Simulation summary

Crystal; Method; Interface energy [J/m²]
ReB2/c-BN(110) contact; r2SCAN; 4.81
WNi4/N-terminated diamond(111) contact; r2SCAN; 5.53